Calculated properties

[r2SCAN+rVV10] molybdenum (110) surface, bare before adsorption, with 3.6 × 10¹⁴ Br atoms/cm² adsorbed, simulation cell with a 0.84 nm² cross-section parallel to the surface (remark: this method missed its lab check on level shifts): work function (WF) = 4.35 eV, work function change relative to the unmodified surface = -0.31 eV
[HSE06] tetragonal (P42/nmc) phase of HfO2 with cation-site Ta on 12.5% of cation sites and anion-site N on 6.25% of anion sites, fully relaxed, single Hf28Ta4O60N4 SQS (remark: not checked against measurements; the tetragonal cell is distorted, and is tetragonal only on average): shortest pseudocubic lattice parameter = 5.076 Å, bpc (apc ≤ bpc ≤ cpc) = 5.079 Å, longest pseudocubic axis = 5.229 Å
[r2SCAN ΔSCF] 4H-SiC, boron–carbon defect pair (B_Si–C_i), 4H polytype, charge -1, on the Si site with 4 C at 1.88 to 1.89 Å, atom: B with 3 C at 1.48 to 1.61 Å, part of the defect (remark: such values missed their lab check, which had only other elements): B 1s XPS chemical shift vs. B on the Si site (q = -1) = -0.55 eV, initial-state contribution to the B 1s core-level shift relative to substitutional B on the Si site in charge state -1 = -0.82 eV, final-state contribution to the B 1s core-level shift relative to B on the Si site in charge state -1 = 0.27 eV
[LC-ωPBE-D3(BJ)/SMD//B3LYP-D4] aqueous oxidation of the Si-Si bond of Si(AsH2)(SiH3)(OH)-SiH3 (a cluster model of silicon with arsenic) by peracetic acid, extra explicit H2O: 3, etchant: 1 mol/L, reaction type: multistep oxidation (remark: this method missed its lab check): Gibbs free energy of activation ΔG‡ at 25 °C for the greatest climb from the reactants or any previously reached minimum = 103.7 kJ mol⁻¹, log10 of the Eyring rate constant per bond (s⁻¹) at 25 °C and 1 M etchant = -5.4
[LAK on r2SCAN geometries] low-density non-crystalline InGaZnO4 (mass density 5.53 g/cm³), Ga atom (bonded to 4 O; 3.67 Å from the defect) at interstitial H (charge +1; as a hydroxyl; nearest metals Zn at 2.4 Å, In at 2.6 Å, In at 2.7 Å, Ga at 2.9 Å and In at 3.4 Å) (remark: such values missed their lab check; a learned potential made the glass; includes a lasting rearrangement of the glass): nuclear quadrupole coupling constant C_Q of ⁷¹Ga = 10.5 MHz
[RPBE on r2SCAN geometries] an extra Al atom in amorphous Ni55W45, relaxed from the largest voids, mean over sites (remark: not checked against measurements; a learned potential made the glass): solution energy referenced to bulk Al = -0.48 eV
[transition-state theory on r2SCAN+rVV10] glassy Si3N4, reaction Si-N + H2 → Si-H + H-N of one molecule with one Si-N bond, one representative bond, d(Si–N) = 1.74 Å, forming ∠Si–N–Si = 93° and 145°, attacked Si bound to 4 N, leaving N to 3 Si (remark: not checked against measurements; a learned potential made the glass; other bonds change too; the attacked bond doesn't fully break; no tunnelling or back reaction): log10 of the attempt frequency in s⁻¹ at 900 °C, including the zero-point energy factor = 13.2
[PBEsol + Boltzmann transport with a constant relaxation time] B1 ScS, r²SCAN geometry (remark: the same calculation in r2SCAN missed its lab check on Hall coefficients for a constant mean free path): ordinary Hall coefficient R0 in the weak-field limit at 295 K (negative for electron-like carriers) = -1.76 ×10⁻¹⁰ m³/C
[r2SCAN + Boltzmann transport with a constant relaxation time] orthorhombic K2Cu5Te5 [Cmcm, no. 63], relaxed using the r2SCAN functional, a the shortest axis and c the longest (remark: this method missed its lab check on Hall coefficients for a constant mean free path; without dispersion, so weakly bound layers or chains may lie too far apart; a component's sign depends on the scattering that is assumed; may not be converged; so anisotropic that a polycrystal's value can lie far from the mean; numerically unsure, as it hardly conducts in one direction): ordinary low-field Hall coefficient RH for B ∥ a at 295 K (negative for electrons) = -130 ×10⁻¹⁰ m³/C, initial slope dρ_H/dB of the ordinary Hall resistivity for B ∥ b at 295 K (negative if electron-like) = 19.3 ×10⁻¹⁰ m³/C, initial slope dρ_H/dB of the ordinary Hall resistivity at 295 K for B ∥ c (negative if electron-like) = -4.90 ×10⁻¹⁰ m³/C, directional mean of the ordinary Hall coefficient for ωcτ ≪ 1 at 295 K (RH < 0 for electrons) = -38.4 ×10⁻¹⁰ m³/C
[r2SCAN] W [Pm-3n], interstitial F, most stable site, F next to 5 W: lowest of the three local vibrational mode energies of F (host atoms fixed) = 30 meV, F vibrational energy ħω (middle of three modes, frozen host lattice) = 60 meV, vibrational quantum hν of F in a rigid host (stiffest of three modes) = 60 meV
[PBE0-D3(BJ)] the gas-phase reaction [Y(OH)3]2 → 2 Y(OH)3 (remark: not checked against measurements): enthalpy of dissociation at 298 K = 258.0 kJ mol⁻¹, reaction entropy at 298 K and 1 bar = 164 J/(mol K)
[DD-PBE0 on HSE06 geometries] argutite (GeO2), vacant oxygen site, charge +1, spin 1/2, about C2v symmetry, nucleus: Ge with 5 O at 1.82 to 1.90 Å, with the most spin, mean of 2 alike (remark: this charge is never the stable one; the isotropic part lacks core polarization): ⁷³Ge Fermi contact hyperfine interaction = -185 MHz, anisotropic ⁷³Ge hyperfine coupling constant b (A∥ = a + 2b) = -6.50 MHz
[r2SCAN on HSE06 geometries] wurtzite ZnO [P63mc, no. 186], silicon–vacancy defect pair (Si_Zn–Va_Zn), charge +1, spin 1/2, about C1 symmetry, nucleus: Zn with 4 O at 1.94 to 2.00 Å, 2.0 Å from the atom with the most spin, the higher in isotropic coupling's size of 2 such (remark: the isotropic part lacks core polarization): a_iso(⁶⁷Zn) = -20.2 MHz, axial component (A∥ − A_iso)/2 of the ⁶⁷Zn hyperfine tensor = -2.39 MHz
[r2SCAN+rVV10] amorphous HfO2 with a surface OH density of 6.7 nm⁻², F atom (bonded to Hf, and to Hf of the surface; one of 3 alike) of intact adsorbed HfF4, adsorbed at an areal density of 0.84/nm² (remark: one small patch, and a learned potential made the glass): d(F–Hf) = 2.10 Å, F–Hf bond length to the surface = 2.21 Å, Δz above the uppermost heavy atom of the adsorbate-free surface = -1.6 Å
[harmonic transition-state theory on r2SCAN+rVV10//rev-vdW-DF2] SiH3I_ad → SiH2I_ad + H_ad on IrSi (011) (Si-terminated, axes b < a < c) (remark: the same calculation in rev-vdW-DF2 missed its lab check on barriers; the saddle has no imaginary mode on a rigid slab; it probably has a faster way to split; the saddle is mainly another motion than the bond's breaking): log10(k1/s⁻¹), forward step, T = 200 °C = 12.2, log10(k1/s⁻¹), forward step, T = 300 °C = 12.2, log10(k1/s⁻¹), forward step, T = 400 °C = 12.2, log10(k_rev/s⁻¹) at 300 °C, per site at unit coverages = -4.9, log10 γ at 300 °C, γ = reaction probability per gas-surface collision = 0.0
[HSE06 (partly with r2SCAN force constants) + T-matrix and Boltzmann transport] zinc-blende BP [F-43m], Ge on B's site, charge +1, no free-carrier scattering, 1e20 defects/cm³ (remark: the same calculation in r2SCAN missed its lab check on dopants that give free carriers; from a small supercell, whose images affect the defect strongly): average rate of phonon scattering by defects at 1.5 THz = 0.16 ns⁻¹, average rate of phonon scattering by defects at 2 THz = 0.59 ns⁻¹, average rate of phonon scattering by defects at 3 THz = 4.9 ns⁻¹, average rate of phonon scattering by defects at 4 THz = 44 ns⁻¹, average rate of phonon scattering by defects at 6 THz = 140 ns⁻¹, average rate of phonon scattering by defects at 8 THz = 99 ns⁻¹
[LAK on r2SCAN geometries] amorphous indium gallium zinc oxide with an atomic ratio of In:Ga:Zn = 1:2:1, In atom (bonded to 5 O; 3.45 Å from the defect) at interstitial H (charge -1; as H on metal; nearest metals Zn at 1.7 Å, Ga at 1.9 Å, Zn at 2.6 Å, Ga at 2.9 Å and In at 3.0 Å) (remark: such values missed their lab check, which had only other elements; a learned potential made the glass; usually not the lowest form at this charge; includes a lasting rearrangement of the glass; the sign means little, as η is near 1): ¹¹⁵In quadrupole coupling C_Q (eQV_zz/h) = -101 MHz
[transition-state theory on HSE06-D3(BJ)//r2SCAN+rVV10] OH-terminated amorphous Al2O3 (7.2 OH nm⁻²), MoCl5 adsorbed on a full inhibitor layer of (dimethylamino)trimethylsilane (bound by SiMe3(NMe2) + H* → SiC3H9* + C2H7N; 2.7 per nm²), less one molecule per cell,, cell footprint 1.11 nm² (remark: not checked against measurements; one patch of a glass that a learned potential made; the slab has a lower form; with estimated vibrations): Arrhenius activation energy of molecular desorption at 400 °C = 1.58 eV, common logarithm of k_des in s⁻¹ for the molecularly adsorbed species leaving intact at 250 °C = 1.9, common logarithm of k_des in s⁻¹ for the molecularly adsorbed species leaving intact at 400 °C = 5.3, common logarithm of k_des in s⁻¹ for the molecularly adsorbed species leaving intact at 550 °C = 7.5
[RPBE//rev-vdW-DF2] reaction 8 RuAl(s) + Ru3(CO)12(g) → 4 Al2O3(s) + 11 Ru(s) + 12 C(s) (remark: this method missed its lab check, putting depositions too far uphill): electronic reaction energy ΔEr = -25.85 eV, ΔrG at 200 °C, pi = 1 bar for every gas = -22.04 eV, ΔrG at 300 °C, pi = 1 bar for every gas = -21.27 eV, ΔrG at 400 °C, pi = 1 bar for every gas = -20.48 eV
[r2SCAN+rVV10] BuNH2 adsorbed on bare Co(0001), molecular adsorption, coverage 1.19 nm⁻² (remark: this method missed its lab check): adsorbate binding energy Eb (more negative = stronger binding) = -1.44 eV
[r2SCAN] near-interface As dangling bond back-bonded to one Al, one Ga and one In in Al2O3/As-terminated In0.5Ga0.5As(001), 1.0 Å into the In0.5Ga0.5As from interface 2, the lower As-terminated (001) face of In0.5Ga0.5As against Al2O3, total charge 0, reaction: As-H + H2O → As-OH + H2 (remark: one path at one site in one model; an end point may not be fully relaxed; the end is hardly a minimum; the path dips below its start; not checked against measurements): energy of reaction (final minus initial state) = 1.10 eV
[PBEsol at r2SCAN's lattice] diamond cubic Si [Fd-3m, no. 227], carbon–vacancy defect pair (C_Si–Va_Si), charge +1, C3v symmetry, local vibrational mode: the only one, 2-fold degenerate: harmonic vibrational frequency (64-site supercell, single k-point) = 721 1/cm
[r2SCAN ΔSCF on r2SCAN+rVV10 geometries] (001)-oriented anatase TiO2 after surface hydroxylation (4.7 × 10¹⁴ terminal OH groups/cm²), C atom (bonded to 3 H and C; 2.2 Å above the adsorbate-free surface's top heavy atom) of intact adsorbed iPrOH, adsorbed at an areal density of 0.78/nm² (remark: not checked against measurements; the real surface's full reconstruction is left out): core-level C 1s binding-energy shift (relative to C bonded to 3 H and C in gaseous iPrOH) = -0.26 eV, initial-state part of the C 1s shift (relative to C bonded to 3 H and C in gaseous iPrOH) = 0.85 eV, final-state (screening) part of the C 1s shift (relative to C bonded to 3 H and C in gaseous iPrOH) = -1.11 eV
[ωB97M-V//ωB97X-D3(BJ)] gaseous MnO3Cl, name: chlorotrioxomanganese (remark: spin-contaminated): chlorine 3p content of the orbital vacated by vertical electron removal = 76 %, oxygen 2p content of the orbital vacated by vertical electron removal = 23 %, RMS radius of the orbital vacated by vertical ionization = 1.6 Å